the reaction Ru(Me-amd)2(CO)2* → Ru(Me-amd)2(CO)* + CO* on Ru(10-15) precovered with 11.8 H per nm² (1.69 nm² cell, Me-amd: N,N'-dimethylacetamidinate) was studied in harmonic transition-state theory on RPBE//rev-vdW-DF2 (remark: any barrier to entering the layer is left out; DFT didn't follow the whole path; may be too fast, as any rise to the separated fragments isn't counted), where its log10 of the reaction probability per collision from the gas (300 °C, if the layer doesn't block it) equals -17.2.
Within harmonic transition-state theory on optB88-vdW//rev-vdW-DF2, the reaction Mo(CH2CHCHCH2)3* → Mo(CH2CHCHCH2)2(CH2CHCCH2)* + H* on Mo(110) precovered with 11.4 O per nm² (1.75 nm² cell) (remark: the same calculation in rev-vdW-DF2 missed its lab check on clean surfaces' barriers; the layer has a lower arrangement that the search missed; the barrier may be far too high, as the path may not begin at the reactant's lowest pose; the layer rearranges into a higher form than its reference, and a lower one may exist; any barrier to entering the layer is left out; may be too fast, as any rise to the separated fragments isn't counted) is found to have a log10 of the reaction probability per collision from the gas (300 °C, if the layer doesn't block it) of 0.0.
the reaction Ir(EtCp)(CO)2* → Ir(EtCp)(CO)* + CO* on Ir(111) precovered with 7.4 O per nm² (1.61 nm² cell) was studied in harmonic transition-state theory on RPBE//rev-vdW-DF2 (remark: the saddle has no imaginary mode on a rigid slab; may be too fast, as any rise to the separated fragments isn't counted), where its log10 of the reaction probability per collision from the gas (300 °C, if the layer doesn't block it) equals -16.6.
Within harmonic transition-state theory on r2SCAN+rVV10//rev-vdW-DF2, the reaction RhCp(CO)2* → Rh(cyclo[CCHCHCHCH])(CO)2* + H* on Rh(211) precovered with 1.7 (Cp) per nm² (surface cell area 1.78 nm²) (remark: the same calculation in rev-vdW-DF2 missed its lab check on clean surfaces' barriers; the layer rearranges into a higher form than its reference, and a lower one may exist; the search may have missed a lower arrangement of the layer; the barrier may be too low, as DFT didn't follow the whole path; DFT didn't follow the whole path; the saddle is mainly another motion than the bond's breaking; the slab's lower magnetic state isn't used; may be too fast, as any rise to the separated fragments isn't counted) is found to have a log10 of the reaction probability per collision from the gas (300 °C, if the layer doesn't block it) of 0.0.
the reaction SiH3CH3* → SiH2CH3* + H* on Si-terminated tetragonal MoSi2(112) precovered with 16.9 Si per nm² (1.24 nm² cell) was studied in harmonic transition-state theory on optB88-vdW//rev-vdW-DF2 (remark: the same calculation in rev-vdW-DF2 missed its lab check on clean surfaces' barriers; the layer has a lower arrangement that the search missed; the surface itself rearranges; counts from the reactant's rearranged layer), where its log10 of the reaction probability per collision from the gas (300 °C) equals -2.1.